Compound & Symmetry & Case & Functional & Remark & Result \\
\hline
rhombohedral indium gallium zinc oxide & R3m & substitutional zirconium impurity at the gallium site & DFT-HSE06 & a further charge may be stable; this method missed its lab check & highest stable charge state 1 e; lowest stable defect charge state 0.00 e \\
CuAu-ordered Ga$_{0.5}$Al$_{0.5}$As & P-4m2 & carbon at an interstitial site, chemically ordered alloy & DD-RSH-CAM & a lower state may be missing; this method missed its lab check & highest stable charge state 1 e; lowest stable defect charge state -2 e \\
triclinic ordered Hf$_{0.5}$Zr$_{0.5}$O$_{2}$ & P-1 & substitutional carbon impurity at the oxygen site, ordered alloy, Wyckoff position 2i with 1 Hf, 2 Zr and 1 O neighbors at an average distance of 2.20 Å & DFT-HSE06 & - & highest stable charge state 6 e; lowest stable defect charge state -2 e \\
α-quartz silica & - & aluminum at an interstitial site & r2SCAN with HSE06 band edges & a lower state may be missing; a further charge may be stable & highest stable charge state 3 e; lowest stable defect charge state -1 e \\
B1 lead sulfide & - & tantalum at an interstitial site & DFT-HSE06 & a lower state may be missing; a further charge may be stable; this method missed its lab check & highest stable charge state 5 e; lowest stable defect charge state 0.00 e \\
vacancy of W in free-standing monolayer WSSe (Janus 2H) & - & - & DFT-HSE06 & a charge is only barely stable & most positive stable charge state 1 e; lowest thermodynamically stable charge state -2 e \\
2H-molybdenum disulfide & P6$_{3}$/mmc & substitutional germanium impurity at the molybdenum site & r2SCAN+rVV10 with HSE06 band edges & - & highest stable charge state 0.00 e; lowest stable defect charge state -2 e \\
hexagonal lanthanum oxide & - & substitutional zinc impurity at the lanthanum site & r2SCAN with HSE06 band edges & a further charge may be stable; this method missed its lab check & highest stable charge state 1 e; lowest stable defect charge state -3 e \\
zinc blende ZnSe & - & substitutional hafnium impurity at the zinc site & r2SCAN with HSE06 band edges & a further charge may be stable & highest stable charge state 2 e; lowest stable defect charge state 0.00 e \\
wurtzite cadmium selenide & - & chlorine at an interstitial site & DFT-HSE06 & a lower state may be missing; a charge may not be stable; a further charge may be stable; the guest may have taken a host atom's site; this method missed its lab check & highest stable charge state 2 e \\
α-germanium selenide & Pnma & copper at an interstitial site & DFT-HSE06 & a lower state may be missing; this method missed its lab check & highest stable charge state 1 e; lowest stable defect charge state -1 e \\
cubic aluminum arsenide & - & tantalum at an interstitial site & DD-RSH-CAM & a lower state may be missing; this method missed its lab check & highest stable charge state 2 e \\
α-aluminum fluoride & - & substitutional boron impurity at the aluminum site & DFT-HSE06 & - & highest stable charge state 2 e; lowest stable defect charge state -1 e \\
sinoite (disilicon dinitride oxide) & - & substitutional sulfur impurity at the oxygen site & DFT-HSE06 & - & highest stable charge state 1 e; lowest stable defect charge state -2 e \\
wurtzite ZnO & P63mc & interstitial F & DD-RSH-CAM & a lower state may be missing; a further charge may be stable; this method missed its lab check & highest stable charge state 1 e; lowest stable defect charge state -1 e \\
rhombohedral bismuth telluride & R-3m & substitutional copper impurity at the bismuth site & r2SCAN+rVV10 with HSE06 band edges & a further charge may be stable; this method missed its lab check & highest stable charge state 0.00 e; lowest stable defect charge state -2 e \\
wurtzite aluminum nitride & P6$_{3}$mc & substitutional arsenic impurity at the nitrogen site & r2SCAN with HSE06 band edges & a further charge may be stable; a charge may not be stable & highest stable charge state 6 e \\
rhombohedral ordered PbZr$_{0.5}$Ti$_{0.5}$O$_{3}$ & R3m & carbon at an interstitial site & DFT-HSE06 & a lower state may be missing; this method missed its lab check & highest stable charge state 4 e; lowest stable defect charge state -2 e \\
zinc-blende GaAs & F-43m & Na on Ga's site & DD-RSH-CAM & a further charge may be stable & highest stable charge state 0.00 e; lowest stable defect charge state -2 e \\
zinc blende indium phosphide & - & substitutional rhodium impurity at the indium site & DFT-HSE06 & a charge may not be stable & highest stable charge state 2 e \\
monoclinic ordered In$_{0.125}$Al$_{0.875}$N & Cm & substitutional silicon impurity at the nitrogen site, atomically ordered alloy, substitution at the 2a Wyckoff site, 4 neighbouring Al atoms, average site–Al distance 1.94 Å & r2SCAN with HSE06 band edges & a further charge may be stable; this method missed its lab check & highest stable charge state 5 e; lowest stable defect charge state -1 e \\
rutile MgF2 & P42/mnm & Mo on Mg's site & r2SCAN with HSE06 band edges & a further charge may be stable; the carriers may be the host's own; a charge may not be stable & highest stable charge state 3 e \\
alpha-SnO & P4/nmm & As on Sn's site & r2SCAN+rVV10 with HSE06 band edges & this method missed its lab check & highest stable charge state 1 e; lowest stable defect charge state 0.00 e \\
polar orthorhombic hafnium oxide & Pca2$_{1}$ & substitutional copper impurity at the hafnium site & r2SCAN with HSE06 band edges & a further charge may be stable; the carriers may be the host's own; a charge may not be stable; this method missed its lab check & highest stable charge state 4 e \\